DFT results

[DFT-PBEsol] PuGe [#62], +1.5% isotropic strain within the (100) plane: maximum first-shell bond length around plutonium = 3.432 Å, εzz (z normal to the (100) plane) = -1.510 %
[DFT-PBEsol] PuRu2Si2 [#69] (remark: not the ground state): maximum first-shell bond length around plutonium = 3.164 Å
[DFT-PBEsol] PuIn2 [#65], +1.5% isotropic strain within the (100) plane (remark: not the ground state): maximum first-shell bond length around plutonium = 3.382 Å, εzz (z normal to the (100) plane) = -1.163 %